compound; symmetry; functional; remark; result
Sr₂MgAl; P4mm; HISS; -; bulk modulus 22 GPa
B11 TiAg; -; AM05; doubtful; "density of states within about 0.2 eV of the Fermi level 0.570 states/eV per atom; mean Fermi velocity 2.440 10⁵ m/s"